## TiSe2(0001)/ZnTe(110) contact
r²SCAN+rVV10 with HSE06 band edges results
remark: this method failed a lab check: a barrier's change between two metals on one substrate
electron barrier: 1.92 eV
hole barrier: 0.118 eV

## Au on BP(001)
r2SCAN results
interface energy: 0.860 J/m²

## Au(110) deposited on MgAl2O4(110)
r²SCAN+rVV10 results
remark: this method failed a lab check: work of separation
work of separation: 0.813 J/m²

## ML InSe in contact with NiTe2
r²SCAN+rVV10 results
unrelaxed work of separation: 0.250 J/m²
spacing: 3.46 Å
work function of the contact: 4.65 eV
change of vacuum level on adding the sheet: -0.0488 eV